DFT results

Crystal	Case	Functional	Remark	Fermi level above the amorphous HfO₂ VBM at which charge states +1 and -1 have equal formation energy [eV]
an O vacancy with added H near the interface of amorphous HfO2 on amorphous SiO2	1.5 Å into the amorphous SiO2 from interface 1	DFT-HSE06	one site in one model; the defect moves or rebonds away from this site; includes a wider rearrangement of the stack; this method missed its lab check	4.08